Simulation summary

hydrogenated amorphous silicon carbonitride (SiCN:H) with 39% H (modelled as Si36N22C28H54), reaction Si-H + H2O → Si-OH + H2 of one molecule with one Si-H bond, at one 1.5 Å bond picked for a low transition state, with the attacked Si bonded to 1 H, 1 N and 2 C, and the leaving H to 1 Si; rev-vdW-DF2 on r2SCAN+rVV10 geometries (remark: not checked against measurements; the glass is a bond-switching model); energy of the molecular precursor state relative to the gas-phase molecule plus the empty glass: -0.43 eV